DFT results

cubic perovskite ScRh$_{3}$B, $\mathrm{Rh_{i}}^{×}$, 35-atom cell, from the pure elements | GGA-PBEsol | formation energy E$_{f}$ 3.33 eV
orthorhombic Pb$_{2}$CdSSe$_{2}$ [No. 44] | HSE06 hybrid DFT | calculated minimum direct energy gap 1.634 eV
CrCo5As [P4/mmm], neutral As vacancy, 28-atom cell | r2SCAN meta-GGA | N(E) within ~0.4 eV of E$_{F}$ 1.050 states/eV per atom | spin polarization P close to the Fermi level -14.45 % | net spin magnetization integrated over the cell 30.39 μB | highest spin moment of any atom 1.710 μB
BeCdSe2 [Pmn21], (100) surface, 11.7 Å film | GGA-PBEsol | surface energy 0.34 J/m^2
hexagonal UPtAl [No. 189] | HSE06 hybrid DFT (remark: doubtful: it includes the strain energy of another functional's geometry) | E$_{form}$ -1.12 eV/atom
cubic CeHg [No. 221], (110) surface, 8.0 Å film | r²SCAN+SOC | N(E) within ~0.2 eV of E$_{F}$ 1.312 states/eV per atom | highest spin moment of any atom 1.248 μB | maximum absolute local orbital moment 0.239 μB
monoclinic ordered WSe$_{0.5}$Te$_{1.5}$ [No. 8], sheet, 2 layers | r²SCAN+SOC | calculated band-gap energy 0.70 eV
triclinic Bi$_{4}$V$_{2}$O$_{11}$ [No. 2], neutral vanadium-on-Bi antisite (site 2 of 2), 34-atom cell, from the pure elements | GGA-PBEsol | formation energy E$_{f}$ -1.32 eV
tetragonal CsCoC$_{4}$O$_{4}$ [No. 82], $\mathrm{N_{O}}$, 1 in 16 | HSE06 hybrid DFT | calculated E$_{LUMO}$ − E$_{HOMO}$ 2.603 eV | net spin magnetization integrated over the cell 1 μB | highest spin moment of any atom 0.893 μB
rhombohedral LuLaO$_{2}$ [No. 166], (11$\bar{2}$0) surface, 6.7 Å film | r²SCAN+D4 | WF 2.87 eV
C54 titanium disilicide [No. 70], vanadium atom occupying a Ti lattice site, 1 in 12 | GGA-PBEsol | N(E) within ~0.4 eV of E$_{F}$ 0.352 states/eV per atom
tetragonal LaNiCuSi$_{2}$ [No. 129], (100) surface, 8.2 Å film | HSE06 hybrid DFT (remark: doubtful: it includes the strain energy of another functional's geometry) | surface energy 1.55 J/m^2
cubic Mo$_{6}$IrCu [No. 200], $\mathrm{Li_{Cu}}$, 1 in 4 | GGA-PBEsol | N(E) within ~0.4 eV of E$_{F}$ 0.973 states/eV per atom
tetragonal CaCu$_{4}$Zn$_{4}$ [No. 87] | r²SCAN+D3(BJ) | average volume per atom 15.8 Å³/atom
tetragonal Pd$_{5}$Ni [No. 123] | EAM (force field) (remark: without LO-TO splitting) | ω$_{max}$(Γ) 236 cm-1
Ir$_{2}$ZnAl, (110) film, about 13 Å thick, with Co for the outermost Ir | HSE06 hybrid DFT (remark: doubtful) | WF 4.81 eV
cubic SrPdP [No. 198], $\mathrm{Co_{Pd}}$, 1 in 8 | GGA-PBEsol | energy of substitution 0.68 eV
Ti3PdNi2 [P4/mmm] | PET-OMat-S (machine-learned potential) (remark: without LO-TO splitting) | ω$_{max}$(Γ) 243 cm-1
tetragonal CaIr$_{2}$SiGe [No. 129], (100) surface, 6.2 Å film | MACE-MPA-0 (machine-learned potential) | surface energy 1.29 J/m^2
tetragonal ordered In$_{0.4}$Ga$_{0.6}$P [No. 119], $\mathrm{v_{Ga}}^{×}$ (site 2 of 2), 30-atom cell, from the pure elements | HSE06 hybrid DFT (remark: doubtful: it includes the strain energy of another functional's geometry) | formation energy E$_{f}$ 5.16 eV
hexagonal LaRh$_{3}$Ga$_{2}$ [No. 191] | GAM | N(E) within ~0.4 eV of E$_{F}$ 0.575 states/eV per atom
SrTaF7 [P21/m], (010) surface, 3.6 Å film | GGA-PBEsol | surface energy 0.30 J/m^2
monoclinic ordered ZrSe$_{0.25}$S$_{0.75}$ [No. 5] | HSE06 hybrid DFT | calculated band-gap energy 0.21 eV
In2Sb2SeTe5 [Cm], neutral In interstitial, 30-atom cell, from the pure elements | rVV10 | formation energy E$_{f}$ 0.70 eV